Formula	System	Functional	Remark	Result
C/O co-substituted wurtzite-type Al0.67Sc0.33N with anion fractions x_C = 2.08% and x_O = 2.08%	relaxed lattice parameters and positions (zero stress), one Al32Sc16CN46O SQS, no configurational averaging	HSE06 on r2SCAN+rVV10 geometries	this method missed its lab check	calculated E_gap (counting any defect levels) 3.76 eV
charge-compensated Al/Sc co-doped polar orthorhombic Hf0.5Zr0.5O2 (Pca2_1) with Al on 3.12% and Sc on 3.12% of cation sites and vacancies on 1.56% of O sites	unstressed, one Hf15Zr15AlScO63 SQS, +P to −P along the lowest unconstrained path located, 32 f.u. switched	HSE06 on r2SCAN+rVV10 geometries	-	calculated E_gap (at the transition state) 5.68 eV
a (001) superlattice of perovskite SrTiO3 and SrZrO3	1 and 3 cation planes in turn, stress-free, space group Pc	HSE06 on r2SCAN+rVV10 geometries	not checked against measurements	calculated E_gap 4.54 eV
cubic rocksalt (B1) ZnO doped with hafnium on 2.08% of the cation sites, charge-balanced by vacancies on 2.08% of the cation sites	relaxed lattice parameters and positions (zero stress), one Zn46HfO48 SQS, no configurational averaging	r2SCAN+rVV10	the same calculation in HSE06 missed its lab check	calculated E_gap (counting any defect levels) 1.58 eV
Ti-substituted Pca2₁ HfO2, 6.25% of cation sites	film orientation (111), -2% biaxial strain, single quasi-random Hf30Ti2O64 supercell, lowest unconstrained path located for switching 32 formula units	HSE06 on r2SCAN+rVV10 geometries	-	calculated E_gap (at the transition state) 4.78 eV
t-phase HfO2 (space group P42/nmc) with 6.25 cation% Si and 6.25 cation% Sn	relaxed lattice parameters and positions (zero stress), one Hf28Si2Sn2O64 SQS, no configurational averaging	r2SCAN meta-GGA	not checked against measurements; the tetragonal cell is distorted, and is tetragonal only on average	calculated E_gap (counting any defect levels) 4.26 eV
polar orthorhombic (Pca21) HfO2 with Al on 12.5% of the cation sites and compensating vacancies on 3.12% of the O sites	(111)-oriented film at 0% epitaxial strain, biaxial, one Hf28Al4O62 special quasirandom structure, uniform switching in which polar layers become spacers and vice versa	HSE06 on r2SCAN+rVV10 geometries	a more distorted form of the stress-free polar phase is lower; another path to the same state is lower	calculated E_gap (at the transition state) 5.55 eV
zinc blende AlN with P on 8.33% of the anion sites	stress-free, Al48P4N44 cell	HSE06 on r2SCAN+rVV10 geometries	this method missed its lab check	calculated E_gap (counting any defect levels) 2.50 eV
polar orthorhombic (Pca21) ZrO2 with In on 6.25% of the cation sites and compensating vacancies on 1.56% of the O sites	film orientation (111), +2% biaxial strain, single quasi-random Zr30In2O63 supercell, lowest unconstrained path located for switching 32 formula units	HSE06 on r2SCAN+rVV10 geometries	-	calculated E_gap (at the transition state) 5.02 eV
polar orthorhombic (Pca21) Hf0.5Zr0.5O2 with La on 6.25% of the cation sites and P on 6.25% of the cation sites	stress-free, one quasi-random Hf14Zr14La2P2O64 cell, uniform polarization reversal with the polar and spacer layers swapping roles	HSE06 on r2SCAN+rVV10 geometries	the polar phase is strongly distorted; a more distorted form of the stress-free polar phase is lower	calculated E_gap (at the transition state) 5.40 eV
non-polar orthorhombic (Pbcn) HfO2 with N on 3.12% of the anion sites and compensating vacancies on 1.56% of the O sites	clamping: polar-phase (111) plane at +2% biaxial strain, orientation: lowest in energy for this phase, cell: Hf32O61N2	r2SCAN meta-GGA	not checked against measurements	calculated E_gap (counting any defect levels) 3.96 eV
Ce-substituted Pca2₁ Hf0.5Zr0.5O2, 12.5% of cation sites	ε_xx = ε_yy = 0% referred to the polar phase's (111) plane, this phase's own lowest-energy orientation, one SQS realization, Hf14Zr14Ce4O64	HSE06 on r2SCAN+rVV10 geometries	not checked against measurements	calculated E_gap (counting any defect levels) 3.86 eV
polar orthorhombic (Pca21) Hf0.5Zr0.5O2 with Lu on 6.25% of the cation sites and compensating vacancies on 1.56% of the O sites	ε_xx = ε_yy = 0% referred to the polar phase's (001) plane, this phase's own lowest-energy orientation, one SQS realization, Hf15Zr15Lu2O63	r2SCAN+rVV10	not checked against measurements	calculated E_gap (counting any defect levels) 3.80 eV
monoclinic (P21/c) Hf0.5Zr0.5O2 with Ge on 6.25% of the cation sites and Ti on 6.25% of the cation sites	stress-free, one quasi-random Hf14Zr14Ge2Ti2O64 cell	HSE06 on r2SCAN+rVV10 geometries	not checked against measurements	calculated E_gap (counting any defect levels) 4.67 eV
polar orthorhombic (Pca21) HfO2 with Be on 3.12% of the cation sites and compensating vacancies on 1.56% of the O sites	clamped to the polar phase's (111) plane at +2% biaxial strain, in its own lowest orientation, one quasi-random Hf31BeO63 cell	HSE06 on r2SCAN+rVV10 geometries	not checked against measurements	calculated E_gap (counting any defect levels) 5.69 eV
polar orthorhombic (Pca21) Hf0.5Zr0.5O2 with La on 3.12% of the cation sites and F on 1.56% of the anion sites	stress-free, one quasi-random Zr16Hf15LaO63F cell, lowest unconstrained path found for polarization reversal in 32 formula units	HSE06 on r2SCAN+rVV10 geometries	-	calculated E_gap (at the transition state) 5.71 eV
t-phase Hf0.5Zr0.5O2 (P42/nmc) doped with 6.25% Y (cation-site basis) and 3.12% Cl (anion-site basis)	relaxed lattice parameters and positions (zero stress), one Hf15Zr15Y2O62Cl2 SQS, no configurational averaging	DFT-LDA	not checked against measurements; the tetragonal cell is distorted, and is tetragonal only on average	calculated E_gap (counting any defect levels) 3.68 eV
stack of two α-In2Se3-type In2Te3 quintuple layers in the AcBbA BcCaB configuration with their tetrahedrally coordinated sides toward the van der Waals gap	sites labeled bottom to top, uppercase for anions and lowercase for cations	r2SCAN+rVV10	not checked against measurements; a layer's own planes slip at some shifts, so it may keep its form only by symmetry	calculated E_gap 0.79 eV
polar orthorhombic (Pca21) HfO2 with Al on 3.12% of the cation sites and H on 1.56% of the anion sites	stress-free, one quasi-random Hf31AlO63H cell	DFT-LDA	not checked against measurements	calculated E_gap (counting any defect levels) 4.16 eV
0°-aligned MgBr2-on-ZrSe2 heterobilayer with AbC-BcA stacking order	site letters run upward, cations lowercase and anions uppercase, layers constrained to equal in-plane lattice constants	r2SCAN+rVV10	not checked against measurements	calculated E_gap 0.86 eV
AlN in the NaCl (B1) structure containing 8.33% beryllium and 8.33% zirconium on the metal sites	relaxed lattice parameters and positions (zero stress), one Al40Be4Zr4N48 SQS, no configurational averaging	HSE06 on r2SCAN+rVV10 geometries	this method missed its lab check	calculated E_gap (counting any defect levels) 3.15 eV
tetragonal (P42/nmc) HfO2:Li with Li at a cation-site fraction of 6.25% and compensating V_O at an O-site fraction of 4.69%	relaxed lattice parameters and positions (zero stress), one Hf30Li2O61 SQS, no configurational averaging	HSE06 hybrid DFT	not checked against measurements; the tetragonal cell is distorted, and is tetragonal only on average	calculated E_gap (counting any defect levels) 5.87 eV
planar-constrained hexagonal h-AlN with 12.5% of the cations replaced by Zn and 12.5% by Ge	relaxed lattice parameters and positions (zero stress), one Al36Zn6Ge6N48 SQS, no configurational averaging	r2SCAN+rVV10	the same calculation in HSE06 missed its lab check	calculated E_gap (counting any defect levels) 1.72 eV
6-layer WSe2 (AbA/CaC/BcB/CaC/AbA/BcB stacking)	sites labeled bottom to top, uppercase for anions and lowercase for cations	rev-vdW-DF2	not checked against measurements	calculated E_gap 1.02 eV
tetragonal (P42/nmc) Hf0.5Zr0.5O2 with Be on 3.12% of the cation sites and compensating vacancies on 1.56% of the O sites	clamped to the polar phase's (111) plane at -2% biaxial strain, in its own lowest orientation, one quasi-random Zr16Hf15BeO63 cell	DFT-LDA	not checked against measurements; the tetragonal cell is distorted, and is tetragonal only on average	calculated E_gap (counting any defect levels) 3.99 eV
zirconium-doped wurtzite Zn0.67Mg0.33O (2.08% of the cation sites) with 2.08% compensating cation vacancies	unstressed, one Zn30Mg16ZrO48 SQS, uniform polarity inversion across the flat-layer hexagonal state	HSE06 on r2SCAN+rVV10 geometries	-	calculated E_gap (at the transition state) 3.49 eV
polar orthorhombic (Pca21) Hf0.5Zr0.5O2 with Mg on 6.25% of the cation sites and Nb on 12.5% of the cation sites	relaxed lattice parameters and positions (zero stress), one Hf13Zr13Nb4Mg2O64 SQS, no configurational averaging	HSE06 hybrid DFT	not checked against measurements	calculated E_gap (counting any defect levels) 4.57 eV
B3 (zinc blende) Al0.67Sc0.33N substitutionally doped with 8.33 cation% Zn and 8.33 anion% O	relaxed lattice parameters and positions (zero stress), one Al28Sc16Zn4N44O4 SQS, no configurational averaging	HSE06 on r2SCAN+rVV10 geometries	this method missed its lab check	calculated E_gap (counting any defect levels) 3.74 eV
polar orthorhombic (Pca21) ZrO2 with Sr on 6.25% of the cation sites and compensating vacancies on 3.12% of the O sites	film orientation (111), 0% biaxial strain, single quasi-random Zr30Sr2O62 supercell, lowest unconstrained path located for switching 32 formula units	HSE06 on r2SCAN+rVV10 geometries	-	calculated E_gap (at the transition state) 5.16 eV
t-phase ZrO2 (space group P42/nmc) with 6.25 cation% Ba and 12.5 cation% Nb	relaxed lattice parameters and positions (zero stress), one Zr26Nb4Ba2O64 SQS, no configurational averaging	HSE06 hybrid DFT	not checked against measurements; the tetragonal cell is distorted, and is tetragonal only on average	calculated E_gap (counting any defect levels) 4.73 eV
t-phase Hf0.5Zr0.5O2 (P42/nmc) doped with 6.25% La (cation-site basis) and 3.12% H (anion-site basis)	relaxed lattice parameters and positions (zero stress), one Hf15Zr15La2O62H2 SQS, no configurational averaging	HSE06 hybrid DFT	not checked against measurements; the tetragonal cell is distorted, and is tetragonal only on average	calculated E_gap (counting any defect levels) 5.50 eV
boron-doped TiO2 in the rutile phase (3 B replacing Ti, 1 B interstitial, 16-f.u. cell)	most stable of the configurations tested, unstressed, P1 space group	DD-PBE0 on r2SCAN+rVV10 geometries	not checked against measurements; the rutile cell can't hold a distortion that may lower it	calculated E_gap 3.44 eV